Calculated properties

Ta2Re5 (C2/m) was studied in r²SCAN+SOC (remark: doubtful: it includes the strain energy of another functional's geometry), where its formation energy equals -0.09 eV per atom. Within rev-vdW-DF2, Sb3AsP12 (R3m) is found to have a formation energy of 0.15 eV per atom. Within rev-vdW-DF2, Cu2HfS3 (P21/m) (remark: doubtful: it includes the strain energy of another functional's geometry) is found to have a formation energy of -1.00 eV per atom. Within DFT (PBEsol), UNi4Pt (R3m) is found to have a formation energy of -0.31 eV per atom. Within r²SCAN+rVV10, Hg2SSe (I-42d) is found to have a formation energy of -0.24 eV per atom. CSi3 (Pmmn) was studied in r2SCAN meta-GGA, where its formation energy equals 0.13 eV per atom. SrCaSi (F-43m) was studied in PBEsol+D3(BJ) (remark: doubtful: it includes the strain energy of another functional's geometry), where its formation energy equals -0.40 eV per atom. Within HSE06 hybrid DFT, Ba2Ir2BGe2 (C2/m) (remark: doubtful: it includes the strain energy of another functional's geometry) is found to have a formation energy of -0.69 eV per atom. Within r2SCAN meta-GGA, YSc3Te8 (C2) is found to have a formation energy of -1.19 eV per atom. RuIr3Co (C2/m) was studied in SevenNet-0 (machine-learned potential), where its formation energy equals 0.02 eV per atom. Within DFT-LDA, CdZn2Te3 (Imm2) (remark: doubtful: it includes the strain energy of another functional's geometry) is found to have a formation energy of -0.36 eV per atom. HfNb3C2N2 (Cm) was studied in OFR2 (remark: doubtful: it includes the strain energy of another functional's geometry), where its formation energy equals -1.12 eV per atom. Within TPSS, Ga3Al2P5 (Imm2) (remark: doubtful: it includes the strain energy of another functional's geometry) is found to have a formation energy of -0.51 eV per atom. Within r2SCAN meta-GGA, Sr2Mg2ZnCu3Si4 (Cm) is found to have a formation energy of -0.30 eV per atom. Within vdW-DF3-opt1, La3N2S (P-3m1) (remark: doubtful: it includes the strain energy of another functional's geometry) is found to have a formation energy of -1.84 eV per atom. Within SCAN+rVV10, MgSn3PbSe5 (Cm) (remark: doubtful: it includes the strain energy of another functional's geometry) is found to have a formation energy of -0.60 eV per atom. Within r2SCAN meta-GGA, TaRuCu3Pt (R3m) is found to have a formation energy of -0.08 eV per atom. Within PBEsol+D3(BJ), GaAlTe3 (Cc) (remark: doubtful: it includes the strain energy of another functional's geometry) is found to have a formation energy of -0.24 eV per atom. Within DFT (PBEsol), SrCaZrPbO6 (R3) is found to have a formation energy of -2.57 eV per atom. Sn3SiSe5O3 (C2) was studied in HSE06 hybrid DFT (remark: doubtful: it includes the strain energy of another functional's geometry), where its formation energy equals -0.44 eV per atom. Y3WHf3N8 (R-3m) was studied in vdW-DF-C09 (remark: doubtful: it includes the strain energy of another functional's geometry), where its formation energy equals -1.94 eV per atom. ErAgSi (P-62m) was studied in r2SCAN meta-GGA, where its formation energy equals -0.73 eV per atom. SnPbSi4CGe5 (R3) was studied in SG4 (remark: doubtful: it includes the strain energy of another functional's geometry), where its formation energy equals 0.29 eV per atom. FeNi3P2 (C2/c) was studied in r2SCAN meta-GGA, where its formation energy equals -0.41 eV per atom. InSn3Se4 (P4/mmm) was studied in BEEF-vdW (remark: doubtful: it includes the strain energy of another functional's geometry), where its formation energy equals -0.43 eV per atom. Within SOGGA, Ni4Cu3Zn (I4/mmm) (remark: doubtful: it includes the strain energy of another functional's geometry) is found to have a formation energy of -0.03 eV per atom. Within HSE06 hybrid DFT, RuCu3Ni5 (Imm2) (remark: doubtful: the cell isn't fully relaxed) is found to have a formation energy of 0.05 eV per atom. Ba2ZrTiO6 (Fm-3m) was studied in DFT (PBEsol), where its formation energy equals -3.34 eV per atom. FrLiZnPo2 (I-4m2) was studied in r2SCAN meta-GGA, where its formation energy equals -0.84 eV per atom. Within r²SCAN+rVV10, TaO2 (I41/a) (remark: doubtful: it includes the strain energy of another functional's geometry) is found to have a formation energy of -2.90 eV per atom. Co6Al3Ga5 (Pm) was studied in DFT (PBEsol), where its formation energy equals -0.39 eV per atom. Within MACE-MPA-0 (machine-learned potential), Zr2PbO2 (I4/mmm) is found to have a formation energy of -2.12 eV per atom.